First-principles data

| formula | case | method | greatest force pulling the Al back [eV/Å] | rise of the Al at the greatest force [Å] | angle of its flight from the normal (as the Al comes clear) [degrees] | kinetic energy of its lateral motion (as the Al comes clear) [eV] | kinetic energy of the slab (as the Al comes clear) [eV] | largest displacement in the slab (as the Al comes clear) [Å] |
|---|---|---|---|---|---|---|---|---|
| OH/H-terminated AlN(10-10) surface, with one OH atop every topmost Al and one H atop every topmost N | recoil ejection of Al from the surface, one trajectory with 24.74 eV imparted along the outward normal to Al lying 3.09 Å below the uppermost atom and held to the surface by 4 Al-N bonds, 0.93 nm² surface cell at 0 K | r2SCAN molecular dynamics | 6.30 | 0.63 | 52 | 1.86 | 4.85 | 1.38 |